Calculated properties

| crystal | space group | case | method | remark | result | observed |
|---|---|---|---|---|---|---|
| Si₃C | Imm2 | - | PET-OMat-S (machine-learned potential) | - | formation enthalpy 0.41 eV/atom | - |
| Cd2HgSeTe2 | Cm | - | LAK | - | harmonic mean of the directional hole effective masses 0.150 m0 | - |
| Li₂Nb₂Se₃S | P3m1 | - | MS-PBEl | - | volume per atom 17.7 A^3/atom | - |
| ZrVBi | I4/mmm | - | PBEsol | - | c13 69.62 GPa; c33 190.6 GPa; c44 12.83 GPa; maximum local spin moment 0.495 μB; ν_H 0.342; polycrystalline longitudinal sound velocity 3.667 km s⁻¹ | - |
| MgCdHg₂Se₄ | I-42m | - | PBEsol | - | formation enthalpy -0.54 eV/atom | - |
| KY₂NbO₆ | C2/m | - | PBEsol | - | volume per atom 13.7 A^3/atom | - |
| WPd₂Ag | P4/mmm | - | PBEsol | - | electronic DOS in a window of about ±0.2 eV centered on the Fermi energy 0.489 states/eV per atom; Fermi velocity averaged over the Fermi surface 5.884 10⁵ m/s; VRH shear modulus G 80.42 GPa; Hill-averaged Young's modulus 212.5 GPa; c11 366.4 GPa; c12 93.76 GPa | - |
| ZnBAlS₄ | I-4 | - | PBEsol | - | n_∞ (orientational average) 2.403; birefringence n_∥ − n_⊥ relative to the optic axis 0.007 | - |
| CrB-type scandium monosilicide | Cmcm | at 5 GPa | HSE06 | - | calculated electronic band gap 0.00 eV | ScSi (Cmcm) at ambient pressure: band gap = 0 eV (metallic, no gap) |
| Ga₃Al₅As₄Bi₄ | R3m | on the lattice of Ga3Al5As4Sb4 | PBE0 | doubtful: the k-mesh, or the interpolation on it, may be too coarse | calculated electronic band gap 0.19 eV | - |
| high-temperature hexagonal barium aluminate | - | - | HISS+SOC | - | calculated electronic band gap 6.43 eV | BaAl2O4 (P63): band gap = 5.8 eV (approximate) |
| Mg₃Cd₂ | C2/m | - | rMS-RPBEl | - | volume per atom 23.0 A^3/atom | - |